Simulation summary

With PBEsol, we obtain for ordered Ba0.5Sr0.5AgAuSnSe4 (No. 3) a BaAgAuSnSe4–SrAgAuSnSe4 mixing energy (C2 endmembers as reference) of -0.496 meV per atom.